Computed values

formula & functional & remark & result \\
\hline
trigonal La2O3(0001)/InF3(0001) stack & r2SCAN+rVV10 with HSE06 band edges & - & Ev(La2O3) - Ev(InF3) 3.82 eV; Ec(La2O3) - Ec(InF3) 2.65 eV \\
SrSb2O6(11-20)/ZrSe3(001) stack & r2SCAN+rVV10 with HSE06 band edges & - & Ev(SrSb2O6) - Ev(ZrSe3) -2.54 eV; Ec(SrSb2O6) - Ec(ZrSe3) 1.37 eV \\
NiO(100)/ZnGa2O4(100) stack & r2SCAN+rVV10 with HSE06 band edges & - & Ev(NiO) - Ev(ZnGa2O4) 2.86 eV; Ec(NiO) - Ec(ZnGa2O4) 3.07 eV \\
Sr2Ta2O7(010)/Au2O3(110) stack & r2SCAN+rVV10 with HSE06 band edges & - & Ev(Sr2Ta2O7) - Ev(Au2O3) -1.16 eV; Ec(Sr2Ta2O7) - Ec(Au2O3) 0.70 eV \\
cubic ZnS(110)/Ta2O5(100) stack & r2SCAN+rVV10 with HSE06 band edges & - & Ev(ZnS) - Ev(Ta2O5) 2.27 eV; Ec(ZnS) - Ec(Ta2O5) 0.99 eV \\
CaCl2(110)/Te2O5(10-1) stack & r2SCAN+rVV10 with HSE06 band edges & - & Ev(CaCl2) - Ev(Te2O5) 0.37 eV; Ec(CaCl2) - Ec(Te2O5) 4.08 eV \\
FeF2(110)/trigonal SiO2(01-11) stack & r2SCAN+rVV10 with HSE06 band edges & - & Ev(FeF2) - Ev(SiO2) 3.56 eV; Ec(FeF2) - Ec(SiO2) -0.59 eV \\
AlInAs2(100) [zincblende (110)]/CuBr(110) stack & r2SCAN+rVV10 with dielectric-dependent hybrid r2SCAN band edges & not checked against measurements & Ev(AlInAs2) - Ev(CuBr) 0.96 eV; Ec(AlInAs2) - Ec(CuBr) -0.12 eV \\
YN(100)/BaGeF6(11-20) stack & r2SCAN+rVV10 with HSE06 band edges & - & Ev(YN) - Ev(BaGeF6) 6.67 eV; Ec(YN) - Ec(BaGeF6) -0.82 eV \\
Li3P(10-11)/ZnO(10-10) stack & r2SCAN+rVV10 with HSE06 band edges & - & Ev(Li3P) - Ev(ZnO) 2.08 eV; Ec(Li3P) - Ec(ZnO) 0.84 eV \\
P63/mmc WS2(0001) on Pnma GdGaO3(110) & r2SCAN+rVV10 with HSE06 band edges & 4f levels left out & Ev(WS2) - Ev(GdGaO3) 2.39 eV; Ec(WS2) - Ec(GdGaO3) -1.93 eV \\
BaSe(100)/TeO2(101) stack & r2SCAN+rVV10 with HSE06 band edges & - & Ev(BaSe) - Ev(TeO2) 1.76 eV; Ec(BaSe) - Ec(TeO2) 0.30 eV \\
SiO2(100) [P41212]/SnF3(110) stack & r2SCAN+rVV10 with HSE06 band edges & - & Ev(SiO2) - Ev(SnF3) -1.63 eV; Ec(SiO2) - Ec(SnF3) 1.95 eV \\
InP(110)/CuInSe2(110) stack & r2SCAN+rVV10 with HSE06 band edges & - & Ev(InP) - Ev(CuInSe2) -0.18 eV; Ec(InP) - Ec(CuInSe2) 0.46 eV \\
R-3m AgScO2(0001) on 6H SiC(0001)B & r2SCAN+rVV10 with HSE06 band edges & - & Ev(AgScO2) - Ev(SiC) -1.52 eV; Ec(AgScO2) - Ec(SiC) -0.91 eV \\
R-3m CuGaO2(01-12) on Pnnm RuP2(101) & r2SCAN+rVV10 with HSE06 band edges & - & Ev(CuGaO2) - Ev(RuP2) -0.77 eV; Ec(CuGaO2) - Ec(RuP2) 0.62 eV \\